Calculations on the Ru impurity in a Σ7 [-111](321) symmetric tilt boundary of FCC Ir (substitutional solute on the Ir site, 1.21 atoms nm⁻²) with r2SCAN meta-GGA (remark: the solute's site lies off the boundary plane) yield a minimum Ru–Ir separation of 2.59 Å, a q_Bader(Ru solute) of 0.38 e and a grain boundary expansion relative to the clean boundary, measured along the boundary normal of -0.01 Å.